Formula	System	Functional	Remark	Reaction energy of the ligand's uptake [eV]
(10-14) surface of MgCl2	reaction Mg* + Cl* + HI(g) → MgI* + HCl(g) at a top Mg atom (originally bonded to 5 Cl), 1.56 nm² surface cell	ωB97M-V//r2SCAN+rVV10	not checked against measurements	0.09
α-AlF3(01-12) + 1 AlF3	reaction Al(acac)* + F* + Hacac(g) → Al(acac)2* + HF(g) at the added Al atom (originally bonded to 5 F), 1.92 nm² surface cell	ωB97M-V//r2SCAN+rVV10	not checked against measurements; a state may be metastable	-0.64